First-principles data

compound, system, method, remark, result
melt-quenched amorphous InGaZnO4 (quench rate 3 K/ps), "O atom (bonded to 1 In, 2 Ga and 1 Zn; 3.70 Å from the defect) at an O vacancy (charge +2; the missing O was bonded to 3 In; nearest metals In at 1.9 Å, In at 2.3 Å, In at 2.3 Å, Ga at 3.0 Å and Ga at 3.5 Å)", r2SCAN, such values missed their lab check; a learned potential made the glass, quadrupole coupling C_Q of ¹⁷O -1.65 MHz; field-gradient asymmetry η 0.42
amorphous oxide with a metal composition of In:Ga:Zn = 2:1:1, "O atom (bonded to 2 In and 1 Ga; to 3 In and 1 Ga without the defect; 3.45 Å from the defect) at interstitial H (charge +1; as a hydroxyl; nearest metals Ga at 2.3 Å, Zn at 2.5 Å, In at 2.7 Å, Ga at 2.7 Å and Zn at 2.8 Å)", HSE06 on r2SCAN geometries, such values missed their lab check; a learned potential made the glass, quadrupole coupling C_Q of ¹⁷O -2.46 MHz
amorphous In-Ga-Zn oxide (In:Ga:Zn = 1:3:2), "O atom (bonded to 1 In, 1 Ga and 1 Zn; 3.29 Å from the defect) at an O vacancy holding two H (charge +2; as one H on metal and a hydroxyl; the missing O was bonded to 1 In, 1 Ga and 2 Zn; nearest metals Ga at 1.7 Å, Zn at 2.1 Å, Zn at 2.3 Å, In at 2.8 Å and Ga at 3.5 Å)", HSE06 on r2SCAN geometries, such values missed their lab check; a learned potential made the glass, quadrupole coupling C_Q of ¹⁷O 5.36 MHz
amorphous In-Ga-Zn oxide (In:Ga:Zn = 4:1:1), "O atom (bonded to 4 In; 3.32 Å from the defect) at an O vacancy holding two H (charge 0; as two H on metals; the missing O was bonded to 4 In; nearest metals In at 2.2 Å, In at 2.2 Å, In at 2.2 Å, In at 2.3 Å and In at 3.7 Å)", HSE06 on r2SCAN geometries, "such values missed their lab check; a learned potential made the glass; includes a lasting rearrangement of the glass; the sign means little, as η is near 1", quadrupole coupling C_Q of ¹⁷O -2.03 MHz
a-In-Zn-O (cation ratio In:Zn = 1:2), "O atom (bonded to 2 In and 2 Zn; 3.57 Å from the defect) at an O vacancy (charge 0; the missing O was bonded to 2 In and 2 Zn; nearest metals In at 1.5 Å, Zn at 1.9 Å, In at 2.6 Å, Zn at 3.0 Å and Zn at 3.0 Å)", r2SCAN, such values missed their lab check; a learned potential made the glass, quadrupole coupling C_Q of ¹⁷O -2.60 MHz; field-gradient asymmetry η 0.58
amorphous oxide with a metal composition of In:Ga:Zn = 1:1:2, "O atom (bonded to 1 Ga and 3 Zn; 3.40 Å from the defect) at an O vacancy holding one H (charge +1; as H on metal; the missing O was bonded to 1 In and 2 Zn; nearest metals Zn at 1.8 Å, Zn at 1.9 Å, In at 2.8 Å, Zn at 2.8 Å and Zn at 3.3 Å)", LAK on r2SCAN geometries, "such values missed their lab check; a learned potential made the glass; the sign means little, as η is near 1", quadrupole coupling C_Q of ¹⁷O 2.73 MHz
amorphous oxide with a metal composition of In:Ga:Zn = 5:1:3, "O atom (bonded to 3 In; 2.90 Å from the defect) at interstitial H (charge +1; as a hydroxyl; nearest metals Zn at 2.4 Å, In at 2.7 Å, In at 2.9 Å, In at 2.9 Å and In at 2.9 Å)", HSE06 on r2SCAN geometries, such values missed their lab check; a learned potential made the glass; includes a lasting rearrangement of the glass, quadrupole coupling C_Q of ¹⁷O 6.09 MHz
amorphous In-Ga-Zn oxide (In:Ga:Zn = 2:3:1), "O atom (bonded to 2 In and 1 Ga; 3.05 Å from the defect) at an O vacancy holding two H (charge +2; as one H on metal and a hydroxyl; the missing O was bonded to 2 In, 1 Ga and 1 Zn; nearest metals Ga at 1.8 Å, In at 2.2 Å, Zn at 2.5 Å, In at 2.5 Å and In at 3.6 Å)", r2SCAN, such values missed their lab check; a learned potential made the glass, quadrupole coupling C_Q of ¹⁷O 6.23 MHz; field-gradient asymmetry η 0.28
amorphous In-Ga-Zn oxide (In:Ga:Zn = 2:2:1), "O atom (of a hydroxyl; neighbours In at 2.17 Å (which has 5 O), In at 2.30 Å (6 O), In at 2.52 Å (6 O); H at 0.992 Å; 0.99 Å from the defect) at interstitial H (charge -1; as a hydroxyl; nearest metals In at 2.6 Å, Ga at 2.7 Å, In at 2.8 Å, In at 2.9 Å and In at 2.9 Å)", HSE06 on r2SCAN geometries, "such values missed their lab check; a learned potential made the glass; the structure isn't a minimum in HSE06; metals trap two of the electrons, and in HSE06 such forms are almost never as stable as charge +1; includes a lasting rearrangement of the glass", quadrupole coupling C_Q of ¹⁷O -4.22 MHz; field-gradient asymmetry η 0.84
amorphous oxide with a metal composition of In:Ga:Zn = 3:1:1, "O atom (bonded to 3 In at 2.04 to 2.16 Å), pristine structure from quench run 3", HSE06 on r2SCAN geometries, such values missed their lab check; a learned potential made the glass, quadrupole coupling C_Q of ¹⁷O 3.13 MHz
amorphous In-Ga-Zn oxide (In:Ga:Zn = 4:2:3), "O atom (bonded to 1 In and 2 Ga; 3.36 Å from the defect) at interstitial H (charge +1; as a hydroxyl; nearest metals Zn at 2.5 Å, In at 2.6 Å, In at 2.9 Å, In at 3.1 Å and Ga at 3.2 Å)", r2SCAN, such values missed their lab check; a learned potential made the glass, quadrupole coupling C_Q of ¹⁷O 5.41 MHz; field-gradient asymmetry η 0.34
amorphous oxide with a metal composition of In:Ga:Zn = 1:2:1, "O atom (bonded to 1 In, 1 Ga and 2 Zn at 1.91 to 2.25 Å), pristine structure from quench run 1", HSE06 on r2SCAN geometries, such values missed their lab check; a learned potential made the glass, quadrupole coupling C_Q of ¹⁷O 2.07 MHz